DFT results

Y2ScMg [P4mm] by r²SCAN -> density of electronic states g(E) within roughly 0.2 eV on either side of the Fermi level 1.369 states/eV per atom, average Fermi velocity 1.959 10⁵ m/s, polarization-averaged intraband plasma energy 2.547 eV, in-plane Drude plasma frequency 2.614 eV, Drude plasma frequency for light polarized along c 2.407 eV, orientation-averaged ρλ product 18.56 10⁻¹⁶ Ω m²
monoclinic CdHgZn2Se4 [Cm], -1% axial strain in the [100] direction by GGA-PBEsol -> atomic volume 25.2 Å³ per atom
monoclinic BaSrBi10 [C2/m], strained +4.5% in shear between [010] and [100] by r²SCAN (remark: doubtful: it relaxed to a cell whose proportions differ from the given one's by over 8%) -> calculated VBM–CBM gap 0.00 eV
tetragonal BaAg2Sn2 [I4/mmm] by WC -> formation energy per atom -0.45 eV/atom
rhombohedral Ga2Al3 [R-3m] by HSE -> calculated VBM–CBM gap 0.00 eV
hexagonal TiAl2 [P63/mmc], lattice fixed to that of ScAl2 by PBEsol+DMFT -> largest lasting magnetic moment of any d shell in the paramagnetic regime 0.203 μ_B, largest instantaneous d-shell moment m_inst 1.679 μ_B, ratio of the quasiparticle effective mass to the band mass 1.245
monoclinic BaHfSb2O8 [C2/m] by r²SCAN (remark: doubtful: two programs disagree under PBEsol) -> calculated VBM–CBM gap 3.19 eV
tetragonal NaMg2AlS4 [I-42m] by HSE -> calculated E_g^dir 4.556 eV